First-principles data

The etch step (*O)2SiF2 + CH3F(g) → (*O)SiF3 + *OCH3 (CH3F breaking the Si-O back bond; once the site has reacted with 1 HF) on OH-terminated amorphous SiO2 (4.1 OH nm⁻²) (at the silicon atom that originally has 1.57 and 1.58 Å Si-F bonds and 1.60 and 1.61 Å Si-O bonds, losing the 1.61 Å bond, 1.45 nm² per cell) was studied in HSE06-D3(BJ)//r2SCAN+rVV10 with a ωB97M-V cluster correction (remark: r2SCAN+rVV10 missed its lab check on barriers; one patch of a glass that a learned potential made; one site of one small amorphous model; the surface is metastable, as it has a lower form), where its activation energy from the adsorbed state equals 2.47 eV, its transition-state energy relative to the separated reactants equals 2.10 eV, its reverse barrier equals 2.53 eV and its overall energy barrier (largest rise from any state to a later one) equals 2.47 eV. The etch step (*Si)2(*SiH)Si(OH) + H2O(g) → (*Si)2Si(OH)2 + *SiH2 (H2O breaking the Si-Si dimer bond) on half-OH, half-H terminated Si(100)-(2×1) surface (one of each per dimer, every OH on the same side of the row) (1.18 nm^2 surface supercell) was studied in ωB97M-V//r2SCAN+rVV10 with a CCSD(T) cluster correction (remark: r2SCAN+rVV10 missed its lab check on barriers), where its activation energy from the adsorbed state equals 1.62 eV, its transition-state energy relative to the separated reactants equals 1.02 eV and its reverse barrier equals 2.04 eV.